DFT results

[B3LYP-D4/C-PCM with 12 explicit outer waters] aqueous [Ru(C2H3O2)(H2O)5]⁺, octahedral, singlet, ligand bound by 1 carboxyl O; ligand, in any protonation state: acetate: mean ruthenium–carboxyl oxygen bond length = 2.104 angstrom, ⟨r(Ru–OH2)⟩ = 2.155 angstrom, number of solute–outer water hydrogen bonds with the solute as donor = 8, nHB accepted from outer-shell waters = 6